{"formula": "AgHg2BSe4", "sg": "I-4", "case": "p-type conduction", "xc": "HSE06+SOC", "maximum power factor per unit relaxation time (PF/τ) for Seebeck magnitudes ≥ 100 μV/K at 300 K [×10¹⁰ W/(m K² s)]": 14}
{"formula": "TiOBr", "sg": "Pmmn", "xc": "r2SCAN+U+rVV10 and HSE06", "max. polar LO freq. [cm-1]": 746}
{"formula": "Ti2Pd2InSb", "sg": "I-42d", "case": "300 K", "xc": "r²SCAN", "phonon frequency below which 50% of the heat is carried [cm-1]": 51, "phonon frequency below which 90% of the heat is carried [cm-1]": 106}
{"formula": "clinoenstatite (MgSiO3)", "sg": "P21/c", "case": "holes", "xc": "r2SCAN+SOC", "remark": "The holes are so heavy that they may hop rather than move in bands, which the calculation assumes", "thermoelectric power at 600 K and a carrier density of 1e+18 cm⁻³ [μV/K]": 773, "thermoelectric power at 600 K and a carrier density of 1e+19 cm⁻³ [μV/K]": 575, "thermoelectric power at 600 K and a carrier density of 1e+20 cm⁻³ [μV/K]": 376, "thermoelectric power at 600 K and a carrier density of 1e+21 cm⁻³ [μV/K]": 181}
{"formula": "NiIn2SnO6", "sg": "R3", "xc": "r2SCAN+U and HSE06", "remark": "signs depend on the cell's orientation", "piezo constant e11 [C/m2]": 0.02, "piezo constant e14 [C/m2]": 0.13, "piezo constant e15 [C/m2]": 0.03, "piezo constant e22 [C/m2]": 0.12, "piezo constant e31 [C/m2]": -0.19, "piezo constant e33 [C/m2]": -0.85}
{"formula": "ordered In0.5Al0.5Se", "sg": "I4/mcm", "xc": "r2SCAN+SOC", "remark": "The undoped crystal's own electrons and holes change the coefficient by 10 μV/K or more up to 10²¹ per cm³ at 300 K, up to 10²¹ at 600 K and up to 10²¹ at 900 K, and the second set's often at heavier doping and lower temperature too. Those values, of which some even have their sign reversed, hang on the overlap, and on giving electrons and holes the same relaxation time. r2SCAN can close a real gap. HSE06 gives these bands no gap", "intrinsic conductivity per unit relaxation time (σ/τ) at T = 300 K [×10¹⁸ per Ω m s]": 47, "intrinsic conductivity per unit relaxation time (σ/τ) at T = 600 K [×10¹⁸ per Ω m s]": 49, "intrinsic conductivity per unit relaxation time (σ/τ) at T = 900 K [×10¹⁸ per Ω m s]": 53}
{"formula": "ZnMnAl4Se8", "sg": "C2", "case": "at 300 K", "xc": "r²SCAN", "frequency ω at which the normalized cumulative κL of 100 nm grains reaches 50% [cm-1]": 50, "frequency ω at which the normalized cumulative κL of 100 nm grains reaches 90% [cm-1]": 110}
{"formula": "NaFeF3", "sg": "Cmcm", "xc": "r2SCAN+U", "F_vib including zero-point energy at 50 K [meV per atom]": 44, "F_vib including zero-point energy at 100 K [meV per atom]": 42, "F_vib including zero-point energy at 200 K [meV per atom]": 29, "F_vib including zero-point energy at 298 K [meV per atom]": 7, "F_vib including zero-point energy at 600 K [meV per atom]": -102, "F_vib including zero-point energy at 1000 K [meV per atom]": -305}
{"formula": "SbAsTeSe2", "sg": "R3m", "xc": "r2SCAN+rVV10", "formation enthalpy [eV atom⁻¹]": -0.16}
{"formula": "L12 LaPb3", "sg": "Pm-3m", "xc": "r²SCAN", "superconducting transition temperature for μ* = 0.10 [K]": 4.6, "superconducting transition temperature for μ* = 0.16 [K]": 2.9}
{"formula": "MgGeN2", "sg": "Cm", "xc": "r²SCAN", "specific heat capacity at constant volume cV (T = 298 K) [kJ/(kg K)]": 0.545}
{"formula": "Mg2GaPN4", "sg": "Pmn2_1", "xc": "r²SCAN", "max. polar LO freq. [cm-1]": 1021}